Computed values

We ran PBEsol on orthorhombic LiMgGa₁₀O₁₆ (lithium magnesium gallium oxide) (C222₁) and found that its modulus of rigidity is 78 GPa and its Young's modulus is 206 GPa.
We ran HSE06 on rhombohedral B₂MgO₆Si (R3̄) and found that its calculated band gap is 7.80 eV.